Computed values

Formula & Symmetry & Case & Method & Length of the most stretched Zr–N bond at 22% compressive strain [Å] \\
\hline
zirconium mononitride & Fm$\bar{3}$m & [111] compression with full transverse and shear relaxation & r2SCAN & 2.286 \\